- α-quartz SiO2 (space group P3221), N on O's site next to S on O's site, charge 0, spin 1/2, about C1 symmetry, nucleus: Si with 2 O at 1.61 to 1.62 Å, 1 N at 1.68 Å and 1 S at 2.09 Å, 1.68 Å from the atom with the most spin: PBEsol on HSE06 geometries (remark: the isotropic part lacks core polarization) ²⁹Si isotropic hyperfine coupling constant 30.6 MHz, axial component b of the ²⁹Si hyperfine tensor (A∥ = a + 2b) -0.93 MHz
- bare Mo(110) slab, C atom (in C14H20HfO; bonded to 3 H and Hf, and to 2 Mo of the surface) of reacted Hf(MeCp)2Me(OMe) (rearranged), adsorption density 0.65 nm⁻²: RPBE ΔSCF on r2SCAN+rVV10 geometries (remark: not checked against measurements; other products may be lower) core-level C 1s binding-energy shift (relative to C bonded to 3 H and Hf in gaseous Hf(MeCp)2Me(OMe), after adding the adsorbate-free surface's work function) 0.23 eV
- amorphous Ga-Zn-O with Ga:Zn = 2:1, Zn atom (with a share of the trapped electrons; neighbours O at 1.99 and 2.04 Å; nearest metal Zn at 2.38 Å; 2.75 Å from the defect) at interstitial H (charge -1; as a hydroxyl; nearest metals Ga at 2.4 Å, Zn at 2.6 Å, Zn at 2.7 Å, Zn at 3.1 Å and Ga at 3.2 Å): HSE06 ΔSCF on r2SCAN geometries (remark: not checked against measurements; a learned potential made the glass; metals trap two of the electrons; without the cell's charged background, about 0.2 eV higher per unit of positive charge) ΔBE(Zn 2p) relative to the Zn mean in the defect-free film -0.02 eV
- interstitial O near the interface of amorphous HfO2 on amorphous Al2O3, 0.9 Å into the amorphous HfO2 from interface 1, bonded to 1 Hf + 1 O at charge +2, bonded to 2 Al + 1 Hf at charge -2, Fermi level at the VBM of amorphous HfO2, against O2 molecules: HSE06 (remark: one site in one model; includes a wider rearrangement of the stack; not checked against measurements) defect formation energy in charge state +2 -1.63 eV
- HZO (space group Pc), complex of substitutional Mg on the Hf site and substitutional Ta on the Hf site, polar orthorhombic phase, Hf and Zr in alternate (001) planes, charge 0, spin 1/2, about C1 symmetry, nucleus: Ta with 7 O at 1.87 to 2.26 Å, part of the defect, 3.76 Å from the atom with the most spin: HSE06 local spin population from Voronoi analysis 0.000 electrons, atomic s spin population ρs (PAW sphere) -0.001 electrons
- AlH(CH3) adsorbed on Al-terminated RuAl(100) precovered with 13.0 F per nm², 1.07 nm² cell: r2SCAN+rVV10//rev-vdW-DF2 (remark: the same calculation in rev-vdW-DF2 missed its lab check on clean surfaces; a bond is so stretched that an adsorbate may be little more than its pieces; the layer rearranges into a higher form than its reference, and a lower one may exist; it binds differently on the clean surface) adsorption energy difference from the bare surface (positive if weaker) -3.39 eV
- Ge-N scission by HF at an oxidized Ge nitride surface (aqueous, cluster model GeF₃-NHGe(OH)₃), 1 M etchant, 3 more waters treated explicitly, associative channel: ωB97M-V/SMD//B3LYP-D4 (remark: this method missed its lab check; the change with temperature is unreliable) Gibbs free energy barrier at 80 °C (largest rise from the reactants or any preceding minimum, including off-path minima) 57.3 kJ mol⁻¹, log10 of the Eyring rate constant per bond (s⁻¹) at 80 °C and 1 M etchant 4.4
- Si-doped wurtzite AlN with Si on 6.25% of cation sites and charge-compensating vacancies on 2.08% of cation sites, (0001)-oriented film at +3% epitaxial strain, biaxial, one Al₄₄Si₃N₄₈ special quasirandom structure, uniform switching through the hexagonal layered (h-BN-type) phase: PBEsol (remark: not checked against measurements) activation barrier for ferroelectric switching 176.2 meV per formula unit, energy of the polarization-reversed state with respect to the starting state, for a fixed dopant arrangement -0.3 meV per formula unit, half of the polarisation reversal 2P_s along the c-axis 120.8 μC/cm²
- interstitial fluorine near the interface between amorphous HfO₂ and the underlying amorphous In₃GaZn₂O₈, depth of 0.6 Å in amorphous HfO₂ from interface 2, 1 Hf neighbor(s) in charge state +1, 2 Hf neighbor(s) in charge state -1: r2SCAN (remark: one site in one model; includes a wider rearrangement of the stack; involves a charge at which the stack's own anions bond to each other; not converged with the cell's size; the same calculation in HSE06 missed its lab check) trap energy ET − EV for the +1/-1 transition, with respect to the a-In₃GaZn₂O₈ valence band 0.40 eV
- Cl loss from SiCl₄* to give SiCl₃* and Cl* on the Si-terminated (112) facet of tetragonal-phase WSi₂ already carrying 2.4 O adatoms per nm², 1.24 nm² of surface per periodic cell: harmonic transition-state theory on RPBE//rev-vdW-DF2 (remark: the surface itself rearranges; the layer has a lower arrangement that the search missed; counts from the reactant's rearranged layer; the top may be too high, as its layer is in a higher form than the reactant's) log10 of the reverse rate constant in s⁻¹ at 300 °C, per site at unit coverages -9.7
- anatase (titanium dioxide), substitutional Co on the Ti site, charge -2, spin 3/2, about C2 symmetry, nucleus: Co with 6 O at 2.02 to 2.13 Å, part of the defect and with the most spin: HSE06 (remark: transition-metal guests' couplings missed their lab check; the orbital term is left out, and may be large) isotropic hyperfine coupling constant of ⁵⁹Co -167 MHz, anisotropic ⁵⁹Co hyperfine parameter b (A∥ = a + 2b) 26.7 MHz
- a-In–Ga–Zn–O with cation ratio In:Ga:Zn = 2:3:1, Ga atom (bonded to 4 O; 2.57 Å from the defect) at interstitial H (charge +1; as a hydroxyl; nearest metals Ga at 2.5 Å, Ga at 2.6 Å, Ga at 2.6 Å, Zn at 2.7 Å and In at 2.8 Å): r2SCAN (remark: not checked against measurements; a learned potential made the glass; without the cell's charged background, about 0.2 eV higher per unit of positive charge; with the core hole its sign may differ) initial-state gallium 1s core-electron binding energy minus its mean value in the film without defects 0.35 eV, change in the atom's initial-state Ga 1s binding energy on introducing the defect 0.32 eV